formula; space group; case; functional; refractive index at 1550 nm (for photon energies below the direct gap); Δn at 1550 nm (for hν < direct Eg)
monoclinic RbB5C; Pm, No. 6; gap: G0W0, wavelength: 1550, thickness: 500; r2SCAN with independent particles and G0W0's gap, at 1550 nm; 2.42; 0.023